Simulation summary

According to LDA, tetragonal In4NAs2Sb in I-4, No. 82 has a lowest optical phonon frequency at Γ (imaginary shown as negative) of 49.13 1/cm.